Calculations on the reaction Al(iPr-amd)I2* → Al(iPr-amd)I* + I* on Al-terminated θ-CuAl2(001) (iPr-amd: N,N'-diisopropylacetamidinate) with rev-vdW-DF2 yield a d_TS(Al-I), breaking bond of 3.81 Å, a magnitude of the TS imaginary frequency with the slab atoms held fixed of 12 1/cm, a net Bader charge on the adsorbate in the activated complex of -1.86 e and a ZPE difference between transition state and initial state of -0.01 eV.
Calculations on AlH(CH3)2I(ads) → AlH(CH3)2(ads) + I(ads) on Al-terminated Al3Ti(110) with rev-vdW-DF2 (remark: the path may not begin at the reactant's pose) yield a d_TS(Al-I), breaking bond of 3.20 Å, a magnitude of the TS imaginary frequency with the slab atoms held fixed of 25 1/cm, a net Bader charge on the adsorbate in the activated complex of -1.65 e and a ZPE difference between transition state and initial state of -0.03 eV.
With rev-vdW-DF2, we obtain for AlFI2(ads) → AlFI(ads) + I(ads) on Al-terminated γ-TiAl(110) a d_TS(Al-I), breaking bond of 3.33 Å, a magnitude of the TS imaginary frequency with the slab atoms held fixed of 32 1/cm, a net Bader charge on the adsorbate in the activated complex of -1.37 e and a ZPE difference between transition state and initial state of -0.01 eV.